At the r2SCAN+rVV10//rev-vdW-DF2 level, the decomposition of adsorbed SiN(C(CH₃)(NCH₃))(CH₃) to adsorbed Me-amd and an adsorbed silicon atom on Co(0001) (Me-amd: N,N'-dimethylacetamidinate) (remark: not checked against measurements) shows a ΔEr (each adsorbed species calculated separately) of 0.27 eV. According to DFT (r2SCAN), a Brᵢ center in B3 aluminium arsenide (in the lowest form on its migration path) (remark: not checked against measurements) has a min eig(Pij), elastic dipole tensor, q = +1, EF − E_VBM = 0 (positive for expansion) of 6.2 eV, a P2 (principal elastic dipole components ordered P1 ≤ P2 ≤ P3, positive = expansive), q = +1, EF = E_VBM of 7.9 eV and a highest elastic dipole principal value for the defect with charge +1, Fermi level at the top of the valence band (expansion positive) of 24.1 eV. At the RPBE//rev-vdW-DF2 level, H₂O* → OH* + H* on Ru(0001) with 3.1 Me-amd per nm² (1.59 nm² cell, Me-amd: N,N'-dimethylacetamidinate) (remark: not checked against measurements) shows a ΔEr (each adsorbed species calculated separately) of -0.17 eV. At the DFT (r2SCAN) level, silicon at the coincidence-lattice interface of rhodium (111) with the (0001) face of β-phase Si₃N₄ (one solute atom per 1.56 nm², matched at 25:3 surface cells, rotated by 30°, Si3N4 strained by 2% and 2%) (remark: not checked against measurements; an idealized interface, with no sites tried inside the Si3N4; the host has moments that may be an artifact; the fracture surfaces are metastable; includes a transfer of charge that parted faces wouldn't have) shows a ΔE_seg^s, bulk Rh substitutional site → Si₃N₄ fracture surface (negative if segregation is favored) of 1.31 eV. At the DFT (r2SCAN) level, a silicon vacancy with 2 added hydrogen atoms near the interface of Si₃N₄ on silicon(001) (1.2 Å into the Si from interface 1) (remark: one site in one model; includes a wider rearrangement of the stack; the carrier is trapped on other atoms nearby; not checked against measurements) shows a ΔE_pass (molecular H₂ reference, EF at Si midgap, negative if exothermic) of -1.68 eV. According to LAK ΔSCF on r2SCAN geometries, an added O atom (bonded to 2 Al at 1.86 to 1.91 Å and 1 Ti at 1.97 Å; 1.9 Å into the amorphous Al2O3 from the electrode's outer plane) at interstitial O (1.9 Å into the amorphous Al2O3 from the electrode's outer plane) in a stack of amorphous Al₂O₃ layer between (001)-oriented TiN electrodes (remark: atoms' shifts narrowly missed their lab check; one small model of the interface; the stack has a lower, rebuilt form; includes a wider rearrangement of the stack; the shift's zero is unsure by a few tenths of an eV) has a ΔEB(O 1s) relative to the mean EB 3 to 5.5 Å from the metal in amorphous Al₂O₃ without the defect of -2.23 eV. According to TASK on r2SCAN+rVV10 geometries, a wurtzite-phase Al₀.₆₇Sc₀.₃₃N(0001) layer between two platinum (111) contacts held at the same potential (8 cation planes thick, ordered alloy with zigzag chains of the rarer cation, fcc Pt strained to fit the film, abrupt single-domain model, with Mo in place of the metal of the electrode's first plane at its top interface) (remark: not checked against measurements; an electrode reconstructed) has an average electron barrier of the two contacts, poled up minus poled down of 0.15 eV. At the rev-vdW-DF2//r2SCAN+rVV10 level, the reaction O-Ti(NMe2)3* → O-TiH(NMe2)2* + MeN=CH2 (β-hydride elimination; following O-H* + Ti(NMe2)4 → O-Ti(NMe2)3* + HNMe2; the grafted Ti is bonded to one O of the surface) on hydroxylated anatase TiO₂(001) (4.7 terminal OH nm⁻²) (1.28 nm² cell) (remark: not checked against measurements; the saddle may be that of another motion; the starting surface has a lower form) shows an activation energy of 2.08 eV, a reverse barrier from the adsorbed products of 0.38 eV and a ΔE‡_overall, largest rise from any state to a subsequent one, desorption step included of 2.51 eV. According to DFT (r2SCAN), Pt substituting for Ge at the 90° Shockley partial in Ge (germanium) in Fd-3m (Burgers vector 1/6⟨112⟩, line along ⟨110⟩, glide plane (111), core structure: glide set, with the double-period reconstruction, one defect per 16.1 Å of line) (remark: this method missed its lab check in Si) has a segregation energy to the dislocation with EF at VBM + 0.02 eV, sign chosen so that positive means attraction of 0.82 eV and a segregation energy to the dislocation with EF at VBM + 0.24 eV, sign chosen so that positive means attraction of 1.00 eV. According to HISS, the S_O–Sn_Si pair in α-quartz silicon(IV) oxide in P3₂21 (net spin 1 μB at charge +1 and 0 μB at charge 0) (remark: such values missed their lab check) has a vertical optical emission energy, conduction band to defect, charge +1 before capture of 5.70 eV, a vertical absorption energy for exciting an electron from the defect at charge 0 to the conduction band of 8.13 eV, a vertical PL energy, valence band hole captured by the defect at q = 0 of 0.85 eV and a vertical valence-band-to-defect transition energy, initial charge +1 of 3.27 eV. At the rev-vdW-DF2 level, AlCpCl2 adsorbed on Al-terminated D023-ZrAl3(110) (remark: this method missed its lab check) shows an E_ads (negative if bound) of -2.34 eV and a formation energy ΔEf with respect to solid aluminum and gaseous CH₄, HCl and H₂ of 1.31 eV. According to DFT (r2SCAN), an O vacancy with added H near the interface of amorphous ZrO2 on amorphous Al2O3 (0.1 Å into the amorphous Al2O3 from interface 1) (remark: one site in one model; the glass itself may hold the carrier; the same calculation in HSE06 missed its lab check) has a defect level (+1/0) above EV of a-ZrO₂ of 3.80 eV. According to DFT (r2SCAN), TiAl (titanium monoaluminide) in P4/mmm (L10 structure, in compression along [001], other stresses relaxed) has a Ti–Ti bond length (most elongated bond, 0% compressive strain) of 2.811 Å, a Ti–Ti bond length (most elongated bond, 0.8% compressive strain) of 2.818 Å, a Ti–Ti bond length (most elongated bond, 2% compressive strain) of 2.829 Å, a Ti–Ti bond length (most elongated bond, 4% compressive strain) of 2.850 Å, a Ti–Ti bond length (most elongated bond, 6% compressive strain) of 2.873 Å and a Ti–Ti bond length (most elongated bond, 8% compressive strain) of 2.898 Å. At the harmonic transition-state theory on rev-vdW-DF2 level, the reaction Cu(dmap)2* → Cu(dmap)* + dmap* on Al-terminated θ-CuAl2(001) precovered with 2.7 CH3CH(CH2)CH3 per nm² (1.83 nm² cell, dmap: 1-dimethylamino-2-propoxide) (remark: this method missed its lab check on clean surfaces' barriers; the surface itself rearranges; the layer rearranges into a higher form than its reference, and a lower one may exist; the search may have missed a lower arrangement of the layer; any barrier to entering the layer is left out; may be too fast, as any rise to the separated fragments isn't counted) shows a log10 of the reactive sticking probability at 300 °C, assuming no blocking by the layer of 0.0. At the r2SCAN with a full core hole level, an O atom (neighbours In at 2.10 Å (which has 5 O), In at 2.26 Å (6 O), In at 2.27 Å (6 O), In at 2.35 Å (6 O)) in amorphous In2O3 (defect-free, quenched sample 7, 1 eV broadening, energy scale calibrated to ZnO's measured peak) (remark: such values missed their lab check; a learned potential made the glass) shows a photon energy at which the O K-edge absorption cross section first reaches 0.25 Mb of 531.36 eV, an E_centroid (O K-edge XAS, 528–548 eV) of 538.05 eV, an O K-edge XAS peak position (1st of 3 peaks) of 533.1 eV, a position of the 2nd of 3 oxygen K-edge absorption peaks of 535.7 eV and an O K-edge XANES peak position (peak 3 of 3) of 538.5 eV. At the r2SCAN-D4/SMD//B3LYP-D4 level, the aqueous cleavage of the Sn-O bond of Sn(CH3)(OH)2-OSn(OH)2CH3 (a cluster model of a tin-oxo resist) by HF with H3O⁺ (3 further explicit waters, etchant at 1 mol/L, its parts already together, a path on which the metal first binds the new group) (remark: this method missed its lab check; the change with temperature is unreliable; the metal has fewer neighbors than in many solids, so may react far more easily than its film; the metal may hold too few waters; ωB97M-V's barriers on metals are below measured ones; forms with a further bridge, which can be much lower, were left out) shows a lg(k/s⁻¹) per bond from Eyring theory at 80 °C and c(preassociated etchant) = 1 mol/L of 8.2.